DFT results

rVV10 predicts that As1 I2 Pb1 Sc1 [P-6m2] (remark: without LO-TO splitting) has a highest-frequency Γ mode without LO–TO splitting of 290 cm^-1.

LAK gives Li2 Se2 V1 [P-4m2] (FM ordering) a calculated energy gap of 0.0 eV.

AM05 predicts that Bi1 Ge1 Mg10 [C2] (+0.8% biaxial strain parallel to (001)) has a DOS near E_F (about ±0.4 eV) of 0.437 states/eV per atom and a mean in-plane normal stress in the tension-positive convention of 0.487 GPa.

r2SCAN+D3(BJ) gives Au3 Cu3 Sn2 [Amm2] a mean atomic volume of 17 Å³/atom.